Simulation summary

With rev-vdW-DF2, we obtain for O2* → 2 O* on O-precovered Ru(10-15) (8.9 O/nm²) (surface cell area 1.35 nm²) (remark: this method missed its lab check on clean surfaces' barriers; the layer rearranges into a higher form than its reference, and a lower one may exist; the search may have missed a lower arrangement of the layer) a forward barrier Ea,fwd, referenced to the adsorbed reactant of 0.39 eV, a reverse activation barrier from the separately adsorbed products of 2.38 eV and a ΔETS relative to the clean surface (gas-phase reference for both) of 1.50 eV.